Calculations on Ba2CdBiAs (Cmc21) with GGA-PBEsol yield a Hill-averaged shear modulus G_H of 19.20 GPa, a Hill Young's modulus E_H of 48.73 GPa, an ω_max(Γ) of the simulation cell of 150.6 1/cm, a mixing energy relative to Ba2CdBi2 and Ba2CdAs2 in the Cmc21 structure of -1.229 meV atom⁻¹, a Poisson's ratio (Voigt–Reuss–Hill average) of 0.269 and a longitudinal wave velocity of the polycrystalline aggregate of 3.078 km s⁻¹.
Calculations on K2CaZnSTe2 (Cm) with DFT-LDA yield a m_e* of 0.24 m_0.